monoclinic SnPtS₄ (C2/m) was studied in rev-vdW-DF2, where its unit cell dimension a equals 12.69 Å, its cell parameter along the b axis equals 3.629 Å, its cell parameter along the c axis equals 6.282 Å, its ρ equals 5.803 g/cm^3, its average nearest-neighbour interatomic distance equals 2.437 Å and its conventional unit cell angle β equals 119.0 degrees.
A two-dimensional structure of tetragonal PbO (plumbous oxide) (P4/nmm) (layer count 2) was studied in DFT (LDA), where its cleaving energy equals 0.33 J/m^2.
orthorhombic Mg₂HgZnO₄(010) (Amm2) (thickness t = 15.9 Å) was studied in DFT (r2SCAN), where its specific surface energy equals 0.78 J/m^2.
A cadmium-for-bismuth substitution (Cd_Bi) in rhombohedral NaBiF₄ (sodium bismuth tetrafluoride) (R-3m) (1 out of 4) was studied in DFT (LDA) (remark: doubtful: the moment doesn't fit the electron count, so bands are partly filled on this k-mesh), where its total spin moment ms of the cell equals 0.855 μB and its largest atomic spin magnetic moment equals 0.061 μB.
Hf2TaGe4Si2 (C222) was studied in rev-vdW-DF2, where its electronic density of states near the Fermi level (within about 0.4 eV) equals 0.297 states/eV per atom and its ΔE_mix vs. C222 Ta₃Ge₄Si₂ and C222 Hf₃Ge₄Si₂ equals -10.02 meV/atom.
A two-dimensional structure of rhombohedral WSSe (R3m) (1 monolayer) was studied in SCAN (remark: doubtful), where its electron affinity χ equals 4.06 eV.
A two-dimensional structure of monoclinic HfZrO₄ (hafnium zirconate) (C2/m) (layer count 2) was studied in PBE+D3(BJ), where its CBM effective mass equals 1.52 m_0.
When InSb (F-43m) is measured, the ionisation energy is 4.8 eV (photoemission threshold). Within hybrid DFT (HSE06), wurtzite indium monoantimonide(10-10) (P6₃mc) (thickness t = 16.2 Å) is found to have an IP of 4.87 eV.
The (001) surface plane of karrooite (magnesium dititanate) (thickness t = 15.0 Å) was studied in DFT (r2SCAN), where its IP equals 6.34 eV.
Within DFT-PBE, the (110) surface of RuZnB4 (Pmm2) (7.3 Å film) is found to have a work function Φ of 4.43 eV.
monoclinic VRuO₄ (P2₁/c) was studied in SevenNet-0 (machine-learned potential), where its Hill shear modulus equals 66.52 GPa and its E_VRH equals 183.7 GPa.
Within DFT-PBEsol, the (110) surface of gamma-TiAl (P4/mmm) (11.9 Å film) is found to have a work function Φ of 4.14 eV.
tetragonal silver indium disulfide(110) (thickness t = 6.2 Å) was studied in PBEsol+D3(BJ), where its electron affinity χ equals 4.41 eV.
Within PBE0, a nitrogen-for-oxygen substitution (N_O) in cubic BaSrTiZrO₆ (F-43m) (with 16.7% nitrogen) is found to have a calculated ε(lowest unoccupied) − ε(highest occupied) of 1.310 eV, a total spin moment ms of the cell of 1 μB and a largest atomic spin magnetic moment of 0.554 μB.
Within PET-MAD-S 1.6+D3(BJ) (machine-learned potential), a two-dimensional structure of rhombohedral InTe (indium(II) telluride) (R3m) (1 monolayer) is found to have a formation energy of -0.39 eV atom⁻¹.
trigonal In₃AlP₄ (P3m1) was studied in PET-OMat-S+D3(BJ) (machine-learned potential), where its cell volume per atom equals 24.1 Å³ per atom.
tetragonal CaZnF₄ (P4/mmm) was studied in HSE06@PBE, where its calculated bandgap equals 6.58 eV.
A cobalt-for-germanium substitution (Co_Ge) in wurtzite germanium carbide (P6₃mc) (1 out of 24) was studied in PBEsol0, where its calculated ε(lowest unoccupied) − ε(highest occupied) equals 1.483 eV, its total spin moment ms of the cell equals 1 μB and its largest atomic spin magnetic moment equals 1.208 μB.
Within DFT-PBE, monoclinic Ni₃In₂Sb₂ (C2/m) is found to have a closest atom–atom distance of 2.625 Å.
orthorhombic Mg₂Cd₂SSeTe₂ (Pmm2) was studied in DFT (LDA), where its bulk modulus B0 equals 47 GPa.
tetragonal Sn₃Ge (P-4m2) (ε_biaxial = -1.6%, strain plane (001)) was studied in DFT-PBE, where its electronic density of states near the Fermi level (within about 0.4 eV) equals 0.109 states/eV per atom.
Within DFT (r2SCAN), orthorhombic Li₃Bi (trilithium bismuthide) (Immm) is found to have a cell volume per atom of 18.8 Å³ per atom.
Within r2SCAN0, Si2COS (Cc) is found to have a calculated bandgap of 4.69 eV.
A neutral germanium-site vacancy (V_Ge) (site 1 of 2) in monoclinic HfGe₂SiO₈ (P2) (24-site supercell) was studied in r2SCAN+rVV10, where its total spin moment ms of the cell equals 4 μB and its largest atomic spin magnetic moment equals 0.615 μB.